* monoclinic C₄H₁₄CdCl₂N₂O₅S (P2₁, no. 4): r²SCAN+rVV10 chlorine 3p occupation number per atom 5.7, occupied Cl 3p band center relative to the valence band maximum -1.00 eV
* cubic FeSbTcTi (F4̄3m, no. 216): DFT (r2SCAN) theoretical energy gap 0.5 eV